We ran HSE06 on r2SCAN+rVV10 geometries on Pca21-phase ZrO2 doped with 6.25% La and 6.25% Sc (cation-site basis) and containing 3.12% compensating O vacancies (O-site basis) (stress-free, single Zr28La2Sc2O62 special quasirandom structure, lowest-barrier path found without constraints for polarization reversal in 32 formula units) (remark: not checked against measurements; a more distorted form of the stress-free polar phase is lower; the saddle is unconfirmed) and found that its ΔEsw (switching barrier) is 11.4 meV per formula unit.
We ran r2SCAN+rVV10 on one Cl2 molecule in a-SiO2 (1 OH per 6 Si, Si36O75H6 supercell) (remark: not checked against measurements; the glass is a bond-switching model) and found that its solution energy E_sol at the lowest-energy site (gas-phase reference, negative = bound, median over 5 simulation cells) is -0.57 eV and its median of the minimum-energy-site solution energies of 5 cells (ZPVE included, free gas as reference, negative means bound) is -0.54 eV.
When the reaction Si3H8* → SiH3SiH2SiH2* + H* on Si-terminated CoSi2(111) precovered with 0.7 iPr-dad per nm² (1.49 nm² cell, iPr-dad: 1,4-diisopropyl-1,4-diazabutadiene) is calculated with RPBE//rev-vdW-DF2, the transition-state energy relative to the gas-phase reactant is 0.93 eV.
We ran harmonic transition-state theory on RPBE//rev-vdW-DF2 on Ta(CH3)2(NH2)Cl2(ads) → Ta(CH3)2Cl2(ads) + NH2(ads) on ε-TaN(10-11) (N termination) and found that its log10 of the site-normalized backward rate constant in s⁻¹ at unit coverages, 300 °C is 4.5.
We ran LAK on r2SCAN geometries on the O atom (of those within 4 Å) whose 1s level changes most at an O vacancy holding one H (charge -1; with two electrons trapped on metals) in amorphous InGaO_x (In/Ga = 3/1) (remark: such values missed their lab check; a learned potential made the glass; most sites may ionize in a larger cell; some sites aren't minima in HSE06; some sites include a lasting rearrangement of the glass; most sites are probably less stable than at charge +1) and found that its average magnitude of C_Q = e²qQ/h for ¹⁷O across 18 sites is 3.50 MHz, its unsigned ¹⁷O QCC (C_Q), min. over 18 sites is 1.59 MHz, its largest absolute ¹⁷O quadrupole coupling constant C_Q among 18 sites is 5.73 MHz, its standard deviation (1σ) of the magnitude of the ¹⁷O quadrupolar coupling constant C_Q over 18 sites is 1.32 MHz, its absolute value of C_Q(¹⁷O), averaged over the 5 sites with 2 In + 1 Ga coordination is 4.44 MHz and its average absolute quadrupolar coupling constant C_Q of O-17, 7 sites bonded to 3 In is 3.81 MHz.
When the reactant complex of the gas-phase abstraction Cu(P(CH3)3)(acac) + O → Cu(P(CH2)(CH3)2)(acac) + OH (triplet; acac: acetylacetonate) is calculated with ωB97X-D3(BJ), the entropy with respect to the infinitely separated reactants (298 K, 1 bar) is -119.2 J/(mol K), the length of the additional Cu-O bond between the two reactants is 1.83 Å, the Cu-O MBO (additional reactant–reactant bond) is 0.86, the Σq_Hirshfeld (atoms of reactant 1) is 0.40 e and the fragment spin population of reactant 1 is 0.91.
We ran ωB97M-V/C-PCM//B3LYP-D4 on Si–N bond cleavage in Si(OH)3-NHSi(OH)3 (a silicon nitride cluster model) by HF2⁻ with NH4⁺ in aqueous solution (with 3 extra water molecules treated explicitly, 1 mol L⁻¹ preassembled etchant, via an associative pathway) (remark: this method missed its lab check; the change with temperature is unreliable; ωB97M-V's Si-N barriers are far below those from measured etch rates) and found that its log10(k_Eyring/s⁻¹) per bond at 80 °C with 1 mol/L pre-associated etchant is 2.5.
When CH3OH(ads) on HfSi(210) (Si-term., b < c < a) is calculated with detailed balance with unit sticking on optB88-vdW//rev-vdW-DF2 (remark: the same calculation in rev-vdW-DF2 missed its lab check on binding energies), the log10 k_des (s⁻¹) at 200 °C is 4.1, the log10 k_des (s⁻¹) at 300 °C is 6.1 and the log10 k_des (s⁻¹) at 400 °C is 7.5.
We ran DFT-HSE06 on La on Hf's site next to a vacancy of O in HfZrO4 [Pc] (polar orthorhombic phase, Hf and Zr in alternate (001) planes, charge 0, spin 1/2, on the O site with 2 Hf and 1 Zr at a mean 2.11 Å, about C1 symmetry, nucleus: Hf with 6 O at 2.03 to 2.22 Å, 3.6 Å from the atom with the most spin) and found that its Voronoi spin population of the atom is 0.144 electrons, its PAW-sphere s spin population of the atom is 0.002 electrons, its net p-electron spin within the atom's projector augmented-wave sphere is 0.005 electrons and its d-orbital spin population in the atom's PAW sphere is 0.055 electrons.
We ran DFT-HSE06 on O vacancy with added N near the amorphous HfO2/amorphous In3GaZn2O8 interface (in the amorphous HfO2, 0.1 Å away from interface 1) (remark: one site in one model; includes a wider rearrangement of the stack; this method missed its lab check) and found that its +5/+4 trap level above the valence band edge of amorphous In3GaZn2O8 is 1.52 eV and its +5/+1 trap level above the valence band edge of amorphous In3GaZn2O8 is 1.58 eV.
When calcium on the aluminum site (Ca_Al) in corundum (Al2O3) (charge +2, spin 3/2, about C3 symmetry, nucleus: Ca with 6 O at 2.16 to 2.27 Å, part of the defect, 4.12 Å from the atom with the most spin) is calculated with DFT-HSE06 (remark: the ground state is unsure; the isotropic part lacks core polarization), the smallest-magnitude principal value of the ⁴³Ca hyperfine tensor is -9.83 MHz, the principal ⁴³Ca hyperfine coupling of middle magnitude is -12.5 MHz and the principal ⁴³Ca hyperfine coupling largest in magnitude is -12.5 MHz.
We ran DFT-r2SCAN on Pd_i diffusion in hexagonal WC [P-6m2] (remark: not checked against measurements) and found that its migration barrier within the (001) plane is 1.83 eV, its upper bound on the migration barrier for three-dimensional diffusion is 3.67 eV and its solution energy at the highest saddle point, relative to bulk Pd is 13.41 eV.